First-principles data

crystal & case & method & remark & E$_{f}$ (q = 0) [eV] \\
\hline
Ge on Si's site near the interface of SiO2 on Si(001) (model 3) & 1.6 Å into the amorphous SiO2 from interface 2, at a site bonded to 4 O, Fermi level at the VBM of Si, against Ge and Si & r2SCAN & one site in one model; not checked against measurements & 3.83 \\